DFT results

crystal; space group; case; functional; EA [eV]
Pb₅CdSe₆(010); C2/m, #12; d_slab = 19.1 Å; HSE06; 3.75